Simulation summary

clean surface of InGaZnO4 in the amorphous phase, N atom (bonded to 2 C and Hf, and to Zn of the surface) of intact adsorbed Hf(NMe2)4, adsorption density 0.86 nm⁻²; r2SCAN ΔSCF on r2SCAN+rVV10 geometries (remark: its lab check passed, but had no case like this; one small patch, and a learned potential made the glass; partly dissociated, with a bond stretched by over 18%); N 1s XPS binding energy referred to the vacuum level of the surface before adsorption and calibrated to a single measured peak: 404.39 eV
bare β-Si3N4 (0001) surface, N atom (in C9H24HfN3; bonded to 2 C and Hf, and to Si of the surface; N-C 1.50 to 1.51 Å, N-Hf 2.21 Å, N-surface Si 1.96 Å) of the adsorbed product of the step Hf(NEtMe)4 → Hf(NEtMe)3* + NEtMe*, adsorption density 0.67 nm⁻²; PBEsol ΔSCF on r2SCAN+rVV10 geometries (remark: its lab check passed, but had no case like this; the surface is metastable, as it has a lower form; the product may have lower forms); N 1s XPS binding energy referred to the vacuum level of the surface before adsorption and calibrated to a single measured peak: 405.91 eV; N 1s CLS relative to the substrate component: 3.10 eV
(101) surface of α-cristobalite SiO2 with a single-silanol density of 4.9 nm⁻², N atom (in C6H19N3Sb; bonded to 2 C and Sb; accepting an H bond from O) of reacted Sb(NMe2)3 (turned into C6H19N3Sb (with H from the slab, on O)), adsorption density 0.61 nm⁻²; r2SCAN ΔSCF on r2SCAN+rVV10 geometries (remark: its lab check passed, but had no case like this; other products may be lower; less sure, as electrons probably drifted into a level that the hole pulls down); N 1s XPS binding energy referred to the vacuum level of the surface before adsorption and calibrated to a single measured peak: 404.09 eV
amine-functionalized monoclinic HfO2(001) bearing 3.8 bridging NH2 and 3.8 bridging OH groups per square nanometer, surface N atom (bonded to 3 H and Hf; donating 2 H bonds to O; 0.9 Å above the adsorbate-free surface's top heavy atom) beside reacted acetic acid (split into C2H3O2 (on Hf) and H (on N)), adsorption density 0.95 nm⁻²; HSE06 ΔSCF on r2SCAN+rVV10 geometries (remark: its lab check passed, but had no case like this; the surface is metastable, as it has a lower form; other products may be lower); N 1s XPS binding energy referred to the vacuum level of the surface before adsorption and calibrated to a single measured peak: 404.34 eV
Ir(111)-(2×2)-O (θ = 1/4, fcc sites), N atom (bonded to 2 C and Hf; N-C 1.36 to 1.46 Å, N-Hf 2.18 Å; one of 2 alike) of intact adsorbed HfCp(NMe2)3, adsorption density 0.98 nm⁻²; r2SCAN ΔSCF on r2SCAN+rVV10 geometries (remark: its lab check passed, but had no case like this); binding energy Eb of the nitrogen 1s level with respect to the Fermi energy after calibration to one experimental line: 397.40 eV
NH2/H-terminated AlN(10-10) (one NH2 on each top-layer Al, one H on each top-layer N), surface N atom (bonded to 3 Al, and to Al of the adsorbate; 1.6 Å below the adsorbate-free surface's top heavy atom) beside the adsorbed product of the step N-H* + N-AlEt2* → (N)2AlEt* + C2H6 (earlier: AlEt3 monomer binds at N-H and loses Et as C2H6), adsorption density 1.08 nm⁻²; HSE06 ΔSCF on r2SCAN+rVV10 geometries (remark: its lab check passed, but had no case like this; the product may have lower forms); N 1s XPS binding energy referred to the vacuum level of the surface before adsorption and calibrated to a single measured peak: 401.06 eV; N 1s CLS relative to the substrate component: 0.12 eV
Ru(0001)-p(2×2)-O (θ = 1/4, hcp sites), N atom (bonded to 2 H and C, and to Ru of the surface; donating an H bond to O) of intact adsorbed aniline, adsorption density 0.99 nm⁻²; r2SCAN ΔSCF on r2SCAN+rVV10 geometries (remark: its lab check passed, but had no case like this); binding energy Eb of the nitrogen 1s level with respect to the Fermi energy after calibration to one experimental line: 399.94 eV
uncovered (111) face of CoSi2 with a terminal silicon–cobalt–silicon trilayer, N atom (in C6H18N3Si; bonded to 2 C and Si, and to Si of the surface; one of 2 alike) of reacted SiH(NMe2)3 (split into C6H18N3Si (on Co and Si) and H (on Co)), adsorption density 0.91 nm⁻²; r2SCAN ΔSCF on r2SCAN+rVV10 geometries (remark: its lab check passed, but had no case like this; other products may be lower); binding energy Eb of the nitrogen 1s level with respect to the Fermi energy after calibration to one experimental line: 399.61 eV
bare θ-TaN(0001), ending in Ta; PBEsol ΔSCF on r2SCAN+rVV10 geometries (remark: its lab check passed, but had no case like this); N 1s XPS peak position in the bulk (interior line, binding energy from the Fermi level, calibrated to one measured peak): 398.23 eV
bare Si(100), with buckled dimers (p(2×2)), N atom (bonded to 2 C and Sn; N-C 1.45 Å, N-Sn 2.04 Å) of intact adsorbed Sn(NMe2)4, coverage 0.85 per nm²; PBEsol ΔSCF on r2SCAN+rVV10 geometries (remark: its lab check passed, but had no case like this; at best metastable, as a reacted form is lower); N 1s XPS binding energy referred to the vacuum level of the surface before adsorption and calibrated to a single measured peak: 403.34 eV
clean C54-TiSi2(001), N atom (bonded to 2 H and C, and to Ti of the surface) of intact adsorbed aniline, adsorption density 0.64 nm⁻²; r2SCAN ΔSCF on r2SCAN+rVV10 geometries (remark: its lab check passed, but had no case like this; the thin slab distorts; the surface is metastable, as it has a lower form; a bond of the surface opens); binding energy Eb of the nitrogen 1s level with respect to the Fermi energy after calibration to one experimental line: 400.97 eV
clean NiAl(110) surface, N atom (bonded to 2 N, and to Ni of the surface) of intact adsorbed benzotriazole, adsorption density 1.08 nm⁻²; RPBE ΔSCF on r2SCAN+rVV10 geometries (remark: its lab check passed, but had no case like this); binding energy Eb of the nitrogen 1s level with respect to the Fermi energy after calibration to one experimental line: 400.19 eV
amorphous Al2O3 surface at a coverage of 7.2 OH per nm², N atom (in C6H19AlN3; bonded to H, 2 C and Al; donating an H bond to O) of reacted Al(NMe2)3 (turned into C6H19AlN3 (with H from the slab, on Al and O)), adsorption density 0.90 nm⁻²; r2SCAN ΔSCF on r2SCAN+rVV10 geometries (remark: its lab check passed, but had no case like this; one small patch, and a learned potential made the glass; the surface is metastable, as it has a lower form; other products may be lower); N 1s XPS binding energy referred to the vacuum level of the surface before adsorption and calibrated to a single measured peak: 405.95 eV